First-principles data

a free-standing (-111) film of 8 cation layers cut from monoclinic (P21/c) ZrO2, with 4 × (O replaced by 2 F) on each face per 44 Å² cell | r²SCAN+rVV10 (remark: not checked against measurements) | mean bond length of F bound to 3 cations (inside the film) 2.30 Å | mean Bader charge of F bound to 3 cations (inside the film) -0.80 e
m-HfO<sub>2</sub> (111) slab in vacuum (P21/c, 8 cation layers), with 4 × (O replaced by 2 F) on each face per 49 Å² cell | r²SCAN+rVV10 (remark: not checked against measurements) | mean bond length of F bound to 3 cations (inside the film) 2.26 Å | mean Bader charge of F bound to 3 cations (inside the film) -0.79 e